Simulation summary

When hexagonal barium strontium manganese oxide BaSrMn2O6 (space group No. 187) is calculated with DFT-PBEsol, the net magnetic moment is 0.60 μB per atom.